| formula | functional | remark | φ_Bn [eV] | φ_Bp [eV] |
|---|---|---|---|---|
| ditungsten carbide (010)/aluminum nitride (10-10) Schottky contact | r2SCAN+rVV10 with HSE06 band edges | this method failed a lab check: a barrier's change between two metals on one substrate | 2.43 | 3.22 |